* the gas-phase dissociative electron attachment e⁻ + ZnHPh → ZnH⁻ + Ph: PBE0-D3(BJ)//ωB97X-D3(BJ) (remark: not checked against measurements) thermochemical threshold energy at 0 K 2.60 eV
* IO⁻ + O dissociation channel of electron attachment to an isolated IO2 molecule: ωB97M-V//ωB97X-D3(BJ) (remark: not checked against measurements) thermochemical threshold energy at 0 K -0.11 eV
* gas-phase dissociative ionization e⁻ + GeH2(py) → GeH2 + pyridine⁺ + 2 e⁻, py: pyridine: PBE0-D3(BJ)//ωB97X-D3(BJ) (remark: not checked against measurements) thermochemical threshold energy at 0 K 10.06 eV
* the gas-phase ion-pair formation e⁻ + HfI(NMe2) → HfI⁺ + NMe2⁻ + e⁻: ωB97M-V//ωB97X-D3(BJ) (remark: not checked against measurements; spin-contaminated) thermochemical threshold energy at 0 K 10.49 eV
* gas-phase dissociative ionization e⁻ + GaMe(OSiH3) → GaMe⁺ + SiH3O + 2 e⁻: PBE0-D3(BJ)//ωB97X-D3(BJ) (remark: not checked against measurements) thermochemical threshold energy at 0 K 10.81 eV
* reaction AlCl3(PH3)(g) + e⁻ → AlCl3⁺(g) + PH3(g) + 2e⁻: PBE0-D3(BJ)//ωB97X-D3(BJ) (remark: not checked against measurements) thermochemical threshold energy at 0 K 12.06 eV
* the gas-phase dissociative ionization e⁻ + IrMe(CO)4 → Ir(CO)4⁺ + CH3 + 2 e⁻: B2GP-PLYP-D3(BJ)//ωB97X-D3(BJ) (remark: not checked against measurements) thermochemical threshold energy at 0 K 9.20 eV
* reaction AlCl(OH)(g) + e⁻ → AlCl⁺(g) + OH(g) + 2e⁻: r2SCAN-D4//ωB97X-D3(BJ) (remark: not checked against measurements) thermochemical threshold energy at 0 K 12.60 eV
* the gas-phase dissociative electron attachment e⁻ + PMe2(NCO) → PMe2 + NCO⁻: PBE0-D3(BJ)//ωB97X-D3(BJ) (remark: not checked against measurements) thermochemical threshold energy at 0 K 0.42 eV
* gas-phase dissociative electron attachment e⁻ + MoO2(NMe2) → MoO(NMe2) + O⁻: ωB97M-V//ωB97X-D3(BJ) (remark: not checked against measurements) thermochemical threshold energy at 0 K 5.04 eV
* the gas-phase dissociative electron attachment e⁻ + Ti(MeCp)Cl3 → TiCl3⁻ + MeCp: B2GP-PLYP-D3(BJ)//ωB97X-D3(BJ) (remark: not checked against measurements) thermochemical threshold energy at 0 K 1.57 eV
* gas-phase electron–SrBr2 collision process yielding the SrBr⁺ fragment ion, a neutral Br atom and 2 free electrons: r2SCAN-D4//ωB97X-D3(BJ) (remark: not checked against measurements) thermochemical threshold energy at 0 K 9.88 eV
* the gas-phase ion-pair formation e⁻ + SbCl2Br → SbCl2⁺ + Br⁻ + e⁻: B2GP-PLYP-D3(BJ)//ωB97X-D3(BJ) (remark: not checked against measurements) thermochemical threshold energy at 0 K 7.84 eV
* the gas-phase dissociative ionization e⁻ + MoO(OMe) → MoO⁺ + OCH3 + 2 e⁻: CCSD(T)//ωB97X-D3(BJ) (remark: not checked against measurements; some of this molecule's thresholds have a large triples correction; a ground state's spin is unsure) thermochemical threshold energy at 0 K 12.04 eV
* gas-phase electron–WOF4(AsH3) collision process yielding the WOF3(AsH3)⁺ fragment ion, a neutral F atom and 2 free electrons: B2GP-PLYP-D3(BJ)//ωB97X-D3(BJ) (remark: not checked against measurements) thermochemical threshold energy at 0 K 12.55 eV
* dissociative electron attachment to gas-phase CBr producing C⁻ and Br: B2GP-PLYP-D3(BJ)//ωB97X-D3(BJ) (remark: not checked against measurements) thermochemical threshold energy at 0 K 2.10 eV